Simulation summary

- reaction Mo((CH3)3CN)2(N(CH3)2)2* → Mo((CH3)3CN)2(N(CH3)2)* + N(CH3)2* on Si-terminated tetragonal MoSi2(112) precovered with 4.8 CH3 per nm², A = 1.65 nm²: harmonic transition-state theory on rev-vdW-DF2 (remark: this method missed its lab check on clean surfaces' barriers; the surface itself rearranges; the layer rearranges into a higher form than its reference, and a lower one may exist; may be too fast, as any rise to the separated fragments isn't counted) log10 of the forward rate coefficient in s⁻¹ at 200 °C -12.7, log10 of the forward rate coefficient in s⁻¹ at 300 °C -9.2, log10 of the forward rate coefficient in s⁻¹ at 400 °C -6.7, common logarithm of the reaction probability per surface collision from the gas phase at 300 °C, layer blocking not included -23.4